Computed values

La2MnIr3P4 (P-4m2) by hybrid DFT (HSE06) → ΔEf -0.97 eV per atom
BaBiO3 (Pm-3m) by WC → ΔEf -1.81 eV per atom
trigonal Mn2Ga3 (P-3m1), spins ferromagnetic by RPA@PBEsol (remark: doubtful: it includes the strain energy of another functional's geometry) → ΔEf -0.12 eV per atom
tetragonal Au4CuZnGa2 (P4/mmm) by DFT (PBEsol) → ΔEf -0.16 eV per atom